MgPtIrO6 (P-31c) by r2SCAN meta-GGA → Curie-Weiss temperature θ_CW -104 K
AuIr2Te4 (Fd-3m, No. 227) by r2SCAN+rVV10 → main component V_zz of the EFG tensor at Au 0.00 ×10²¹ V/m², main component V_zz of the EFG tensor at Ir -10.2 ×10²¹ V/m², Ir-site field-gradient asymmetry parameter 0.00, absolute value of eQV_zz/h at the iridium nucleus 201 MHz, position of the highest-frequency peak in the iridium NQR spectrum 100 MHz
FeIr4Al3 (P4/mmm) by r2SCAN meta-GGA → elastic constant C66 69.0 GPa
Zr4IrAg (P4/mmm), 193Ir Mössbauer spectrum by r2SCAN meta-GGA → quadrupole splitting ΔE_Q of Ir -2.00 mm/s, main component V_zz of the EFG tensor at Ir -13.0 ×10²¹ V/m², Ir-site field-gradient asymmetry parameter 0.00